DFT results

Task: estimate the HISS result for TiPtPdZn (I-4m2) (on the lattice of ScPtPdZn).
Answer: mean density of states in a window of roughly ±0.2 eV centred on E_F 0.172 states/eV per atom and average Fermi velocity 3.108 10⁵ m/s

Q: What does PBEsol+SOC give for L12 Ni3Co (Pm-3m)?
A: The net magnetization is 0.90 Bohr magnetons per atom.
As measured, Co0.25Ni0.75 (alloy, fcc, Fm-3m) has a saturation moment per atom of 0.876 μB (298 K).

Q: What does GGA-PBEsol give for orthorhombic Rb2P3N3 (Fmmm, #69)?
A: The V/N is 23.8 Å³/atom.

Q: What does MS0 give for rhombohedral Na3TeO3F3 (R3, #146) (remark: doubtful)?
A: The hole eff. mass (directional harmonic avg.) is 5.611 m_e.